Calculated properties

compound  space group  system  theory  remark  result
beta-Si3N4  P6_3/m, no. 176  B on the N site (BN), site 2c at 1/3 2/3 0.25  r²SCAN with HSE06 band edges  -  emission linewidth at 300 K for hole capture by the -1 charge state 0.67 eV
Ba4TiN4  P-1, no. 2  C on the N site (CN), site 2i at 0.08 0.64 0.14  r²SCAN with HSE06 band edges  -  zero-phonon line for hole capture in charge state -1 0.98 eV; Franck-Condon shift d_FC for capture of a hole by a center of charge -1 0.35 eV; average phonon energy for hole capture in charge state -1 47 meV; lower bound on the electron–phonon coupling strength (Huang–Rhys S) for hole capture at defect charge -1 7.3; classical barrier for nonradiative hole capture in charge state -1 0.30 eV; emission maximum assuming radiative hole capture by a center of charge -1 0.64 eV
SiSe2  I-42d, no. 122  O on the Se site (OSe)  r²SCAN+rVV10 with HSE06 band edges  -  emission linewidth at 300 K for hole capture by the -2 charge state 0.43 eV
Si  -  complex of Pt at a substitutional site and a C interstitial defect (Pt_Si–C_i)  HSE06  Pt_Si–C_i can rearrange into a lower defect; at or just beyond a band edge in HSE06  charge-state transition level (2−/−) referenced to the VBM 1.16 eV; charge-state transition level (2−/−) under the CBM -0.02 eV
Ba6Sc2Al4O15  P2/c  Mg on Sc's site, in the growth that favours it most  r²SCAN with HSE06 band edges  further charges may be stable  formation energy at the VBM for charge state -1 2.06 eV
Zr2.625Rh0.375N4  Pnma, no. 62  random solid solution  r²SCAN  -  site-averaged size of the atomic-sphere spin moment on rhodium 0.14 μ_B
ordered Cd0.875Zn0.125Te  F-43m, no. 216  Cd self-interstitial (Cd_i)  r²SCAN+rVV10 with HSE06 band edges  further charges may be stable  charge-state transition level (0/2+) referenced to the VBM 1.18 eV; charge-state transition level (0/2+) under the CBM 0.43 eV
alpha-Al2O3  -  complex of Ga on the Al site and N on the O site (GaAl–NO)  HSE06  shallow levels aren't counted  minimum stable defect charge q -1 e
RhSbSe  P213  N on Se's site  r²SCAN with HSE06 band edges  -  charge-state transition level (0/+) referenced to the VBM 0.19 eV; charge-state transition level (0/+) under the CBM 1.00 eV; charge-state transition level (−/0) referenced to the VBM 0.55 eV; charge-state transition level (−/0) under the CBM 0.64 eV
Mg4ZnO5  C2/m  (31-2) surface, ending in Mg4ZnO5 over Mg4ZnO5  r²SCAN  -  surface energy 1.03 J/m²
Cu0.125Ag0.875GaS2  I-42d  random alloy  r²SCAN  -  heat of formation -0.64 eV/atom
MgO  -  Zn hopping between interstitial positions, neutral  HSE06  this method missed its lab check  migration barrier in all three dimensions 0.87 eV
Co2Ir3  R-3m, no. 166  (01-12) facet, Ir-terminated, with Co, Ir and Co beneath  r²SCAN  -  vertical relaxation of surface iridium (negative towards the centre of the slab) -0.10 Å
HgCd3Te4  P-4m2  Te on Hg's site, in the growth that favours it most  r²SCAN+rVV10 with HSE06 band edges  further charges may be stable  formation energy at the VBM for charge state +2 0.69 eV; formation energy at the VBM for charge state +1 0.83 eV; formation energy at the VBM for charge state 0 1.18 eV; formation energy at the VBM for charge state -1 2.09 eV; formation energy at the VBM for charge state -2 2.88 eV
α-KYW2O8  -  (22-1) facet, O-terminated, with KWO beneath  r²SCAN  -  energy of occupied surface states above the valence band maximum 0.23 eV; directionally averaged tensile surface stress 0.6 N/m
CaGa2Se4  I422, no. 97  Ga on the Se site (GaSe), in the growth that favours it most  r²SCAN+rVV10 with HSE06 band edges  further charges may be stable  defect formation energy E^f for a mid-gap Fermi level 2.93 eV
Mg2(SeO3)F2  Pnma  Al on Mg's site  HSE06  -  charge-state transition level (0/+) referenced to the VBM 4.77 eV; charge-state transition level (0/+) under the CBM 2.04 eV; charge-state transition level (−/0) referenced to the VBM 4.86 eV; charge-state transition level (−/0) under the CBM 1.95 eV; charge-state transition level (3−/−) referenced to the VBM 5.94 eV; charge-state transition level (3−/−) under the CBM 0.87 eV
Mg2In2Se5  P-3m1, no. 164  In monovacancy (VIn)  r²SCAN+rVV10 with HSE06 band edges  further charges may be stable  zero-phonon line for hole capture in charge state 0 0.97 eV; Franck-Condon shift d_FC for capture of a hole by a center of charge 0 0.61 eV
benitoite-type BaSi4O9  -  N on the O site (NO), site 6k at 0.4 0.26 0.25  r²SCAN with HSE06 band edges  -  number of unpaired electrons in the +1 charge state 0.00; number of unpaired electrons in the 0 charge state 1; number of unpaired electrons in the -1 charge state 0.00
Sr3Cu2Zn2As4  P-3m1, no. 164  (10-10) facet, terminated by half a plane of Sr, with CuZnAs2 beneath  r²SCAN  -  vertical relaxation of surface strontium (negative towards the centre of the slab) -0.20 Å
KPO3NH3  P2_1/c, no. 14  (001) facet, K-terminated, with O beneath  r²SCAN  -  surface energy 0.39 J/m²
Ir3Si5  P2_1/c, no. 14  (010) facet, Si-terminated, with half a plane of Ir2Si2 and 2 Ir beneath, from the bulk band edges  HSE06  -  CBM depth below vacuum 3.80 eV
La2Sc2O5  Imma, no. 74  (101) facet, La4O3-terminated, with 2 O beneath  r²SCAN  -  WF 2.35 eV
SrCa2BiN  P4/mmm  self-trapped hole  r²SCAN+rVV10  no self-trapped carrier was found  trapping energy E_trap 0.00 eV